Calculations on NbMoAs2 (Imm2) with PBEsol (remark: without LO-TO splitting) yield a top zone-centre optical mode of 301 cm^-1. Calculations on VFeF6 (R-3) (-1% biaxial strain parallel to (0001)) with HSE06 yield a maximum atom-resolved spin moment of 4.277 μ_B, an E_strained − E_unstrained of 0.271 meV per atom and an average in-plane normal stress (+ tensile, − compressive) of -0.316 GPa. With r²SCAN, we obtain for V3Si (P4/mmm) a crystallographic density D_x of 5.782 g/cm3, an average distance from each atom to its closest neighbor of 2.566 Å, a lattice constant a of 3.104 Å, a cell parameter along the c axis of 5.391 Å and a Si-site bond length averaged over the 14 nearest neighbours of 2.732 Å. Experiment gives V3Si (cubic, Pm-3n) a density of 5.74 g/cm³ (theoretical density). With r²SCAN, we obtain for In3Ga2P4As (Imm2) (-0.5% biaxial strain in the (001) plane) (remark: without LO-TO splitting) a top zone-centre optical mode of 354 cm^-1. With MS-PBEl, we obtain for Au2CuAl (P4/mmm) a formation energy from the elements of -0.34 eV atom⁻¹. With PBEsol, we obtain for In3GaSb4 (P-4m2) (remark: without LO-TO splitting) a top zone-centre optical mode of 199 cm^-1. With PBEsol, we obtain for Rh5Pd (P4/mmm) a theoretical VBM–CBM gap of 0.00 eV. With PBEsol, we obtain for Pb2Zn2STe2Se (Pm) a formation energy from the elements of -0.37 eV atom⁻¹. With mBEEF, we obtain for Fe4Pt5 (I4/mmm) a formation energy from the elements of -0.31 eV atom⁻¹. Calculations on BaGa2As2O7 (R32) with HSE06+BSE yield a binding energy E_b of the lowest-energy direct exciton of 1.234 eV, an energy of the first bright exciton of 4.247 eV and an index of refraction n at a wavelength of 589 nm accounting for electron-hole attraction of 1.899. With PBEsol, we obtain for ScCu2Zn (Fm-3m) (on the lattice of ScAu2Zn) a theoretical VBM–CBM gap of 0.00 eV. Calculations on GaAl2P3 (P3m1) (at a pressure of 2 GPa) with HSE06 yield a theoretical E_g (direct) of 3.163 eV. Calculations on ZrMoC (P31m) (in the unit cell of TiMoC) with PBEsol yield a room-temperature resistivity of 66.1 μΩ-cm. With AK13, we obtain for CaMg2Se3 (P-3m1) a mean high-frequency relative permittivity of 4.973, a direction-averaged n(0) of 2.230 and a n_e − n_o of 0.011. Calculations on KNa2YCl6 (R3) with HSE06 yield a theoretical VBM–CBM gap of 6.95 eV. Calculations on CaZn4 (I4/mmm) with LDA yield a volume of 17.0 Å³/atom. With PBEsol, we obtain for Rb4AuBr3 (Cmmm) a total (electronic + ionic) dielectric constant of 5.6. Calculations on Hf2ZrTi3N6 (C2/m) with r²SCAN yield a density of states within about 0.4 eV of the Fermi energy of 0.386 states/eV per atom, a highest Γ-point phonon frequency of the simulation cell of 551.2 cm^-1 and a formation energy referenced to the R-3m phases of HfTiN2 and ZrTiN2 of -0.220 meV per atom. With LDA, we obtain for Ti3S2Se3Te (P3m1) a density of states within about 0.2 eV of the Fermi energy of 0.385 states/eV per atom. With PET-OMat-S (machine-learned potential), we obtain for Nb5Hf (C2/m) (-0.5% uniaxial strain along [100]) (remark: without LO-TO splitting) a top zone-centre optical mode of 189 cm^-1. Calculations on KNa4CuO2Se (P4/mmm) with SCAN (remark: doubtful: it includes the strain energy of another functional's geometry) yield a formation energy from the elements of -1.28 eV atom⁻¹. With optB88-vdW, we obtain for In3Al3AsN4Sb (Cm) (remark: doubtful: it includes the strain energy of another functional's geometry) a formation energy from the elements of -0.37 eV atom⁻¹. Calculations on Cs2TlCl3 (Immm) with LDA yield a hole conductivity effective mass (directional harmonic mean) of 1.094 m_0, a Voigt–Reuss–Hill shear modulus of 8.60 GPa, a Young's modulus (Voigt–Reuss–Hill average) of 22.89 GPa, a Poisson's ratio from the Hill-averaged bulk and shear moduli of 0.330 and a longitudinal wave speed c_L in a polycrystal of 2.751 km s⁻¹. With PBEsol, we obtain for Pb2HgSnSe4 (P2/m) (remark: without LO-TO splitting) a top zone-centre optical mode of 147 cm^-1. With PBEsol, we obtain for ordered In0.2Al0.8As0.8Sb0.2 (R3m) (in the unit cell of InAl4P4Sb) a theoretical E_g (direct) of 0.907 eV. With r²SCAN, we obtain for 4H-SiC (P63mc) (+1.6% uniaxial strain along [11-20]) an E_strained − E_unstrained of 3.975 meV per atom and a σ_uniaxial (tensile > 0) of 7.709 GPa. Calculations on BaPb2V6O18 (C2) with HISS yield a theoretical VBM–CBM gap of 4.67 eV. Calculations on Zn5HgO6 (C2/m) with r²SCAN+D3(BJ)-ATM yield a volume of 10.5 Å³/atom. Calculations on SrCaMgAsSb (Cmc21) with PBEsol yield a Voigt–Reuss–Hill shear modulus of 24.53 GPa, a Young's modulus (Voigt–Reuss–Hill average) of 61.11 GPa, a Poisson's ratio from the Hill-averaged bulk and shear moduli of 0.245, a longitudinal wave speed c_L in a polycrystal of 4.252 km s⁻¹ and an isotropic aggregate V_S of 2.469 km s⁻¹. With r²SCAN, we obtain for ordered Nb0.5Ta0.5 (Cmmm) a crystallographic density D_x of 12.61 g/cm3, an average distance from each atom to its closest neighbor of 2.856 Å, a lattice constant a of 3.302 Å, a b-axis lattice constant of 4.662 Å, a cell parameter along the c axis of 4.687 Å and a Ta-site bond length averaged over the 8 nearest neighbours of 2.862 Å. Calculations on BaEu4Sc (P4/mmm) with PBEsol yield an elastic tensor component C13 of 14.45 GPa, an elastic tensor component C33 of 22.46 GPa, an elastic tensor component C44 of 16.71 GPa, a maximum atom-resolved spin moment of 7.202 μ_B, a Poisson's ratio from the Hill-averaged bulk and shear moduli of 0.240 and a longitudinal wave speed c_L in a polycrystal of 2.327 km s⁻¹. With HSE06, we obtain for WNi (Cmcm) a density of states within about 0.2 eV of the Fermi energy of 0.548 states/eV per atom.